| Compound | Symmetry | Case | Method | Shear modulus (at small strain) [GPa] |
|---|---|---|---|---|
| N4 Si3 | No. 176 | β-Si₃N₄ structure, (11-20)[0001] shear, other stress components relaxed | r2SCAN | 110 |
| Ga1 N1 | No. 186 | WZ, (0001)[2-1-10] shear loading, other σij = 0 | r2SCAN | 97 |